Task: estimate the LDA result for a sheet of GeIn2Te4 (ε_biax = +1.5% in plane).
Answer: calculated band gap Eg 0.00 eV

Q: What does PBEsol give for TiMoSi4 (space group F222) (-2% uniaxial strain along [100])?
A: The maximum distance from Ti to its first-shell neighbors is 3.175 Å and the mean ε_trans is 0.340 %.

Task: estimate the PBEsol result for CdMnSe2 (space group R-3m, #166).
Answer: a-axis length 3.862 Å, c-axis length 19.18 Å, density 6.541 g/cc, mean nearest-neighbour (NN) spacing 2.708 Å, shortest center-to-vertex distance in the Cd coordination polyhedron 2.819 Å and maximum distance from Cd to its first-shell neighbors 2.819 Å

Task: estimate the PET-OMat-S (machine-learned potential) result for LaBi2FeO6 (space group R3, #146) (remark: without LO-TO splitting).
Answer: top zone-centre optical mode 553 cm-1